At the r2SCAN meta-GGA level, an ordered alloy with Si substituting for 1 of 8 Ga atoms in GaAs (gallium arsenide) (#216) (Ga7SiAs8 (F-43m), uncharged cell, pure shear stress on (111) along [11-2], other stresses zero) shows a ΔV/V_0 at shear strain γ = 1.4% of 0.0 %, a ΔV/V_0 at shear strain γ = 3.5% of -0.1 %, a ΔV/V_0 at shear strain γ = 7% of -0.4 %, a ΔV/V_0 at shear strain γ = 10.5% of -0.8 %, a ΔV/V_0 at shear strain γ = 14% of -1.3 % and a ΔV/V_0 at shear strain γ = 17.5% of -1.7 %.
At the r2SCAN meta-GGA level, BN (boron nitride) (#186) (wurtzite phase, under pure shear stress on the (0001) plane in the [2-1-10] direction) shows a ΔV/V_0 at shear strain γ = 1.4% of 0.0 %, a ΔV/V_0 at shear strain γ = 3.5% of 0.0 %, a ΔV/V_0 at shear strain γ = 7% of 0.1 %, a ΔV/V_0 at shear strain γ = 10.5% of 0.2 %, a ΔV/V_0 at shear strain γ = 14% of 0.4 % and a ΔV/V_0 at shear strain γ = 17.5% of 0.6 %.
At the r2SCAN meta-GGA level, an ordered alloy with Ni substituting for 1 of 16 Mo atoms in Mo (molybdenum) (#229) (Mo15Ni cell in Pm-3m, no net charge, uniaxial-stress tension in [100], other stress components zero) shows a volume strain ε_V in tension at ε = 12.5% of 4.3 %, a volume strain ε_V in tension at ε = 13.8% of 4.3 % and a volume strain ε_V in tension at ε = 15% of 4.3 %.
According to r2SCAN meta-GGA, CaO (calcium oxide) (#225) (tensile axis ∥ [100], all other σ_ij = 0) (remark: past the first instability in r2SCAN) has a volume strain ε_V in tension at ε = 10% of 6.4 %, a volume strain ε_V in tension at ε = 12.5% of 8.1 %, a volume strain ε_V in tension at ε = 15% of 9.9 %, a volume strain ε_V in tension at ε = 17.5% of 11.8 %, a volume strain ε_V in tension at ε = 20% of 13.6 % and a volume strain ε_V in tension at ε = 22.5% of 15.5 %.
At the r2SCAN meta-GGA level, ZrO2 (zirconia) (#137) (tetragonal structure, [110] uniaxial tensile stress, remaining stresses relaxed to zero) (remark: past the first instability in r2SCAN) shows a volume strain ε_V in tension at ε = 35% of 34.6 %, a volume strain ε_V in tension at ε = 37.5% of 38.1 %, a volume strain ε_V in tension at ε = 40% of 41.8 %, a volume strain ε_V in tension at ε = 42.5% of 45.3 %, a volume strain ε_V in tension at ε = 45% of 48.9 % and a volume strain ε_V in tension at ε = 47.5% of 51.3 %.
According to r2SCAN meta-GGA, an ordered alloy with Li substituting for 1 of 16 W atoms in W (tungsten) (#229) (W15Li cell in Pm-3m, no net charge, uniaxial-stress tension in [100], other stress components zero) has a volume strain ε_V in tension at ε = 1% of 0.4 %, a volume strain ε_V in tension at ε = 2.5% of 1.1 %, a volume strain ε_V in tension at ε = 5% of 2.1 %, a volume strain ε_V in tension at ε = 7.5% of 3.1 %, a volume strain ε_V in tension at ε = 10% of 3.9 % and a volume strain ε_V in tension at ε = 12.5% of 4.4 %.
According to r2SCAN meta-GGA, Nb (niobium) (#229) (tensile axis ∥ [111], all other σ_ij = 0) (remark: past the first instability in r2SCAN) has a volume strain ε_V in tension at ε = 30% of 10.9 %, a volume strain ε_V in tension at ε = 32.5% of 12.2 %, a volume strain ε_V in tension at ε = 35% of 13.2 %, a volume strain ε_V in tension at ε = 36.4% of 13.6 %, a volume strain ε_V in tension at ε = 37.5% of 14.0 % and a volume strain ε_V in tension at ε = 40% of 14.4 %.
According to r2SCAN meta-GGA, NiAl (nickel monoaluminide) (#221) (tensile axis ∥ [221], all other σ_ij = 0) has a volume strain ε_V in tension at ε = 1% of 0.5 %, a volume strain ε_V in tension at ε = 2.5% of 1.3 %, a volume strain ε_V in tension at ε = 5% of 2.7 % and a volume strain ε_V in tension at ε = 7.5% of 4.2 %.
At the r2SCAN meta-GGA level, BeSe (F-43m) (in shear on (111) along [11-2], other stresses relaxed) shows a ΔV/V_0 at shear strain γ = 21% of -0.4 %, a ΔV/V_0 at shear strain γ = 24.5% of -0.7 %, a ΔV/V_0 at shear strain γ = 28% of -0.9 %, a ΔV/V_0 at shear strain γ = 31.5% of -1.2 %, a ΔV/V_0 at shear strain γ = 35% of -1.6 % and a ΔV/V_0 at shear strain γ = 38.5% of -1.9 %.
According to r2SCAN meta-GGA, Ru (ruthenium) (#225) (sheared along [-1-12] on (111), cell otherwise free to relax) has a ΔV/V_0 at shear strain γ = 1.4% of 0.0 %, a ΔV/V_0 at shear strain γ = 3.5% of 0.1 % and a ΔV/V_0 at shear strain γ = 7% of 0.2 %.
At the r2SCAN meta-GGA level, PtAl2 (Fm-3m) (fluorite-type structure, in biaxial tension in (110), equal strains in the plane, free along its normal) (remark: past the first instability in r2SCAN) shows a ΔV/V_0 at 4% biaxial strain of 2.3 %, a ΔV/V_0 at 4.5% biaxial strain of 2.3 %, a ΔV/V_0 at 5% biaxial strain of 2.2 %, a ΔV/V_0 at 5.5% biaxial strain of 2.0 % and a ΔV/V_0 at 6% biaxial strain of 1.4 %.
At the r2SCAN+rVV10 level, HfS2 (hafnium disulfide) (#164) (1T, tension along [2-1-10], other stresses relaxed) shows a volume strain ε_V in tension at ε = 1% of 0.6 %, a volume strain ε_V in tension at ε = 2.5% of 1.5 %, a volume strain ε_V in tension at ε = 5% of 2.9 %, a volume strain ε_V in tension at ε = 7.5% of 4.2 %, a volume strain ε_V in tension at ε = 10% of 5.3 % and a volume strain ε_V in tension at ε = 12.5% of 6.1 %.